DFT results

## reaction Hf(N(CH3)2)2(NH2)(Cp)* → Hf(N(CH3)2)2(Cp)* + NH2* on Hf/N-terminated HfN(100)
rev-vdW-DF2 results
remark: this method missed its lab check
activation barrier from the adsorbed reactant: 0.87 eV

## the reaction SiH3CH3* → CH3* + SiH3* on Si-terminated tetragonal WSi2(112) precovered with 12.9 O per nm², 1.24 nm² cell
rev-vdW-DF2 results
remark: the surface itself rearranges; the layer rearranges into a higher form than its reference, and a lower one may exist; may include a further rebuilding of the surface
C-Si distance in the transition state (breaking bond): 2.52 Å
magnitude of the transition state's imaginary frequency (rigid slab): 237 cm-1
net Bader charge on the adsorbate in the transition state: -0.13 e
zero-point correction to the forward barrier: -0.04 eV

## monoclinic zirconium oxide, W_Zr, charge -1, spin 3/2, about C1 symmetry, nucleus: O with 2 Zr at 2.03 to 2.08 Å and 1 W at 2.06 Å, 2.06 Å from the atom with the most spin
DD-PBE0 on HSE06 geometries results
isotropic ¹⁷O hyperfine coupling a: -0.33 MHz
axial ¹⁷O hyperfine coupling b (A∥ = a + 2b): 1.79 MHz
quadrupole coupling eQVzz/h of ¹⁷O: -1.42 MHz
net spin on the atom (in its Voronoi cell): 0.088 electrons

## gas-phase dissociative electron attachment e⁻ + CuF(hfac) → CuF⁻ + hfac, hfac: hexafluoroacetylacetonato
PBE0-D3(BJ)//ωB97X-D3(BJ) results
remark: not checked against measurements
thermochemical threshold energy at 0 K: 2.06 eV

## hydroxylated α-Al2O3(0001) termination with 15.3 μ-OH/nm², C atom (in a molecule with no bond to the surface; bonded to 2 H, O and C) of intact adsorbed BuOH, coverage 0.73 per nm²
r²SCAN on r²SCAN+rVV10 geometries results
Bader charge of C (ground state): 0.58 e
Bader charge of C (with the core hole, counting its charge): -0.54 e
adsorbate's gain of Bader electrons with the core hole (which overstates the charge transfer): 0.08

## Li-Ga co-doped h-BN-like ZnO (16.7% Li, 16.7% Ga of cation sites), constrained to be planar, stress-free, one quasi-random Zn32Li8Ga8O48 cell
r²SCAN+rVV10 results
remark: not checked against measurements
lattice constant a: 3.403 Å
lattice constant c: 4.351 Å

## 4H-SiC(000-1):H (1 ML, one H per top C atom), removal of one surface atom as Si(g), 0.98 nm² cell
r²SCAN+rVV10 results
remark: not checked against measurements; an upper bound; on the hexagonally stacked one of this polytype's two terraces
removal energy (at the easiest site found, with any ligands taken from the surface): 12.43 eV

## GaP(110) slab, otherwise clean, reaction PH3(g) + Cl* → PH2* + HCl(g) (exchange with a surface group; the molecule's H atom bonds to the surface group's Cl atom, and the rest of the molecule stays on the surface) at a surface Ga atom, a neighbouring P bears H, 1.25 nm² cell
RPBE//r²SCAN+rVV10 results
remark: not checked against measurements
adsorption energy before reaction (negative if bound): -0.42 eV
reaction energy (from the separated reactants to the separated products): 0.98 eV
reaction energy (from the separated reactants to the adsorbed products, before desorption): 1.00 eV
desorption energy of the gaseous product: -0.02 eV

## Si0.5Ge0.5(100) with Si–OH and Ge–H on every dimer, alternating sides along the dimer row, N atom (in C8H25N4Zr; bonded to H, 2 C and Zr) of reacted Zr(NMe2)4 (turned into C8H25N4Zr (with H from the slab, on O)), coverage 0.82 per nm²
PBEsol ΔSCF on r²SCAN+rVV10 geometries results
remark: not checked against measurements; one random arrangement of the alloy; other products may be lower
core-level N 1s binding-energy shift (relative to N bonded to 2 C and Zr in gaseous Zr(NMe2)4): 1.31 eV

## amorphous HfO2 surface with 6.7 OH groups per nm², band of the O-H stretch of OH bonded to two Hf (one mode per cell) at the reacting site after the step O-H* + MoO2Cl2 → O-MoO2Cl* + HCl, 1.2 nm² cell
r²SCAN+rVV10 results
remark: one small patch, and a learned potential made the glass; the product may have lower forms
mean length of the stretching bonds: 0.962 Å
Cartesian force constant between the bond's two atoms (along the bond): 49.4 eV/Å²

## short-circuited metal-insulator-metal stack (metal: Cu(111), insulator: wurtzite Al0.86B0.14N(0001)), 8 cation planes thick, ordered alloy with zigzag chains of the rarer cation, fcc Cu strained to fit the film, abrupt single-domain model
LDA on r²SCAN+rVV10 geometries results
remark: the same calculation in r2SCAN+rVV10 missed its lab check; the electrode is strained by up to 6.1%; includes any change in the interface's bonding
change in the electron barrier on polarization switching (pointing away from the electrode minus toward it): 0.60 eV

## dried amorphous SiO2 substrate with exposed, strained silicon sites and 1.4 × 10¹⁴ free OH groups per cm², C atom (in C4H10N; bonded to 3 H and C; one of 2 alike) of reacted SiH2(NEt2)2 (split into C4H12NSi (on O) and C4H10N (on Si)), coverage 0.69 per nm²
HSE06 ΔSCF on r²SCAN+rVV10 geometries results
remark: not checked against measurements; one small patch, and a learned potential made the glass; the surface is metastable, as it has a lower form; other products may be lower
core-level C 1s binding-energy shift (relative to C bonded to 3 H and C in gaseous SiH2(NEt2)2): 0.04 eV

## solid Co(C9H21Si2)2 (C9H21Si2 has SMILES C[Si](C)(C)C=C[CH-][Si](C)(C)C), molecular crystal, space group P21/c, 4 formula units per primitive cell
rev-vdW-DF2 results
mean Co-C bond length: 2.032 Å
shortest intermolecular H-H contact: 2.16 Å
shortest intermolecular C-H contact: 2.75 Å
shortest intermolecular Si-H contact: 3.34 Å

## Al(CH3)3 adsorbate on Pt(111)
r²SCAN+rVV10//rev-vdW-DF2 results
remark: the same calculation in rev-vdW-DF2 missed its lab check on binding energies; a bond is so stretched that an adsorbate may be little more than its pieces
harmonic free energy of adsorption at 10 Pa (200 °C): -1.74 eV
harmonic free energy of adsorption at 10 Pa (300 °C): -1.45 eV
harmonic free energy of adsorption at 10 Pa (400 °C): -1.16 eV

## boron nitride (BN) (space group No. 216), Be_B–O_N center, charge 0, atom: O with 3 B at 1.60 Å and 1 Be at 1.70 Å, part of the defect
r²SCAN ΔSCF results
remark: such values missed their lab check
core-level O 1s binding-energy shift (relative to O on N's site at charge +1): -0.88 eV
initial-state part of the O 1s shift (relative to O on N's site at charge +1): -1.16 eV
final-state (screening) part of the O 1s shift (relative to O on N's site at charge +1): 0.28 eV

## gaseous Fe(OAc)3⁺, triplet, cation of: tris(acetato)iron
r²SCAN-D4//ωB97X-D3(BJ) results
electronic energy of the septet relative to the triplet: 1.10 eV

## reaction Ni(iPr-amd)2* + H* → Ni(iPr-amd)* + HiPr-amd* on Al-terminated NiAl(100), HiPr-amd: N,N'-diisopropylacetamidine, iPr-amd: N,N'-diisopropylacetamidinate
RPBE//rev-vdW-DF2 results
remark: this method puts whole depositions too far uphill; an adsorbed state has a lower form, perhaps behind a barrier
reaction energy (each species adsorbed separately): -3.87 eV

## VN (space group P-6m2), Ir migration by the vacancy mechanism, on V's site, paired with a vacancy of V
PBEsol on r²SCAN geometries results
remark: not checked against measurements
solute-vacancy binding energy (positive if they attract): 0.79 eV

## clean GaAs(110), strained by +1.5% in its plane, reaction PH3(g) → PH2* + H* (dissociative adsorption; PH2 goes to the Ga atom and H to the As atom) at two bonded surface atoms (bare Ga and bare As), 1.39 nm² cell
r²SCAN+rVV10 results
P-Ga distance at the transition state (a bond that the reaction forms): 2.37 Å
H-As distance at the transition state (a bond that the reaction forms): 1.76 Å
P-H distance at the transition state (a bond that the reaction breaks): 1.81 Å
lower bound on the transition state's imaginary frequency: 872 cm-1

## polar orthorhombic (Pca21) Hf0.5Zr0.5O2 with Sr on 3.12% of the cation sites and compensating vacancies on 1.56% of the O sites, (111) film at -1% biaxial strain, one quasi-random Zr16Hf15SrO63 cell, uniform polarization reversal through the tetragonal structure
r²SCAN results
remark: not checked against measurements
switching barrier: 59.4 meV per formula unit
energy of the reversed state relative to the start, with the dopants left in place: 34.3 meV per formula unit
spontaneous polarization (half the charge switched along c): 49.0 μC/cm²

## Cl transfer from adsorbed SiClI2 to the Ni/Si-terminated NiSi(010) surface (unit cell with b < a < c) to give SiI2* and Cl*
r²SCAN+rVV10//rev-vdW-DF2 results
remark: not checked against measurements
reaction energy (each species adsorbed separately): -0.97 eV

## glassy SiO_x at x = 1.5 (Si44O66 structural model), one triplet O2 molecule, at one cell's bottleneck, in a ring of 7 Si and 5 O atoms, centred 1.99 Å from the nearest atom of the undisturbed glass, closest contact O to O 2.43 Å
r²SCAN on r²SCAN+rVV10 geometries results
remark: not checked against measurements; the glass is a bond-switching model; the search can miss sites where the gas takes an electron or reacts
barrier to permeation (highest point of the easiest path through the glass, relative to the free gas): 1.19 eV
barrier to diffusion (highest point of the easiest path through the glass, relative to the lowest site): 1.29 eV

## heteroepitaxial Si0.5Ge0.5 on Si(001) constrained to the substrate's in-plane lattice constant, Ge atom (bonded to 2 Si at 2.39 to 2.62 Å and 2 Ge at 2.45 to 2.51 Å; 3.5 Å from the defect's centre; 2.4 Å into the Si0.5Ge0.5 from the interface) at a Ge vacancy (charge -2; 4.9 Å into the Si0.5Ge0.5 from the interface) in a stack
HSE06 ΔSCF results
remark: atoms' shifts narrowly missed their lab check; one small model of the interface
core-level Ge 2p binding-energy shift (relative to the same atom without the defect): -0.83 eV

## Ir adatom at a close-packed Nb(110) step
transition-state theory on r²SCAN+rVV10 with PBEsol's prefactor results
remark: this method missed its lab check on barriers; the adatom is metastable, as it's lower once it enters or rearranges the surface; the program warned about an electronic state; the slab's magnetism may be an artefact; the prefactor is assumed, and may be tenfold off
rate per path of descending the step by exchange (25 °C): 1.3e+06 s⁻¹
rate per path of descending the step by exchange (100 °C): 2e+07 s⁻¹
rate per path of descending the step by exchange (250 °C): 4.7e+08 s⁻¹
rate per path of descending the step by exchange (400 °C): 2.7e+09 s⁻¹

## B1 magnesia, Pt_Mg, charge +1, spin 1/2, about D4h symmetry, nucleus: Pt with 6 O at 2.06 to 2.26 Å, part of the defect and with the most spin
r²SCAN on HSE06 geometries results
remark: transition-metal guests' couplings missed their lab check; the orbital term is left out, and may be large; in a test radical the isotropic part was over 25% off the all-electron value
axial ¹⁹⁵Pt hyperfine coupling b (A∥ = a + 2b): 220 MHz

## tetragonal (P42/nmc) Hf0.25Zr0.75O2 with Al on 6.25% of the cation sites and compensating vacancies on 1.56% of the O sites, stress-free, one quasi-random Zr23Hf7Al2O63 cell
PBEsol results
remark: the same calculation in r2SCAN+rVV10 missed its lab check
energy relative to the polar Pca21 phase: 6.9 meV per formula unit

## RuO2 (space group P42/mnm), cleavage on the (100) plane, rutile-type structure, cut between atomic planes 0.50 Å apart, with O outermost on both sides
r²SCAN+rVV10 on r²SCAN geometries results
remark: not checked against measurements
relaxed work of separation (both faces together, in the 1×1 cell): 4.10 J/m²

## bixbyite yttrium(III) oxide, F_O–N_O center, charge -1, spin 1/2, about C1 symmetry, nucleus: Y with 6 O at 2.28 to 2.34 Å, 3.84 Å from the atom with the most spin
r²SCAN on HSE06 geometries results
remark: hardly checked against measurements for such a metal; this charge is never the stable one; the orbital term is left out, and may be large; the isotropic part lacks core polarization
isotropic ⁸⁹Y hyperfine coupling a: -24.9 MHz
axial ⁸⁹Y hyperfine coupling b (A∥ = a + 2b): -1.35 MHz

## Fe monomer on Cu(100), unreacted with the surface
RPBE results
remark: the same calculation in r2SCAN+rVV10 missed its lab check
binding energy against the free atom (positive if bound): 2.49 eV

## amorphous InGaZnO_x (In/Ga/Zn molar ratio 10/1/1), O atom (of a hydroxyl; neighbours Zn at 2.00 Å (which has 5 O), In at 2.24 Å (6 O), In at 2.32 Å (6 O); H at 0.990 Å; 0.99 Å from the defect) at interstitial H (charge +1; as a hydroxyl; nearest metals Zn at 2.5 Å, In at 2.8 Å, In at 2.9 Å, In at 3.0 Å and In at 3.0 Å), 1 eV broadening, energy scale calibrated to ZnO's measured peak
r²SCAN with a full core hole results
remark: not checked against measurements; a learned potential made the glass; the structure isn't a minimum in HSE06; includes a lasting rearrangement of the glass
peak cross-section of the O K-edge absorption (1st of 2 peaks): 0.81 Mb
peak cross-section of the O K-edge absorption (2nd of 2 peaks): 1.36 Mb

## free-standing rutile (P42/mnm) TiO2(110) slab with 6 cation layers, 2×1 cell, bare, doped with 1 Al for Ti and 1 interstitial H per 38 Å² cell, dopants in the middle layers
LDA on r²SCAN+rVV10 geometries results
remark: not checked against measurements
solution energy (taking up corundum and H2O and giving off rutile TiO2): -0.179 eV per Al
magnitude of the change on doping in the vacuum-level step: 0.19 eV

## amorphous In-Zn oxide (In:Zn = 1:2), O atom (bonded to 1 In and 3 Zn; 3.54 Å from the defect) at interstitial H (charge +1; as a hydroxyl; nearest metals Zn at 2.4 Å, Zn at 2.5 Å, Zn at 2.6 Å, Zn at 2.7 Å and In at 2.7 Å)
LAK on r²SCAN geometries results
remark: such values missed their lab check; a learned potential made the glass
quadrupole coupling C_Q of ¹⁷O: -1.40 MHz